LiZrRuAs (#216) by LDA -> V/N 14 A^3/atom
GaAlNP (#160), at 2 GPa by r²SCAN -> calculated band-gap energy 0.0 eV
HfSeH₂ (#160), (0001) in-plane biaxial strain of -0.75% by MACE-MPA-0 (machine-learned potential) -> V/N 12 A^3/atom
ordered Sn₀.₃₇₅Ge₀.₂₅Si₀.₃₇₅ (#156) by r²SCAN -> unit-cell parameter a 4.147 Å, c 13.94 Å, volumetric mass density 4.682 g/cm³, nearest-neighbor distance averaged over all atoms 2.513 Å